DFT results

[r2SCAN+rVV10] HCl-dosed m-ZrO₂(1̄11), initially clean, at an uptake of 5.3 HCl nm⁻², lateral cell area of 1.33 nm² (remark: a rebuilt layer, which a real surface needn't reach): mean Bader charge of added Cl bonded to 1 Zr = -0.70 e, mean Cl-Zr bond length for added Cl bonded to 1 Zr = 2.556 Å
[r2SCAN+rVV10] Cl-covered Si(100) at 8.5 Cl atoms/nm², starting from the clean p(2×2) buckled-dimer surface, lateral cell area of 1.18 nm² (remark: a rebuilt layer, which a real surface needn't reach): mean Bader charge of added Cl bonded to 1 Si = -0.76 e, mean Cl-Si bond length for added Cl bonded to 1 Si = 2.053 Å
[r2SCAN+rVV10] initially bare AlN(101̄0) surface at HBr coverage of 4.3 nm⁻², lateral cell area of 0.93 nm²: mean Bader charge of added Br bonded to 1 Al = -0.80 e, mean Br-Al bond length for added Br bonded to 1 Al = 2.310 Å
[r2SCAN+rVV10] F-containing a-HfO₂ after O → 2 F exchange at 5.0 O/nm² (rearranged structure), lateral cell area of 1.20 nm² (remark: a rebuilt layer, which a real surface needn't reach; one patch of a glass that a learned potential made): mean Bader charge of added F bonded to 2 Hf = -0.76 e, mean F-Hf bond length for added F bonded to 2 Hf = 2.108 Å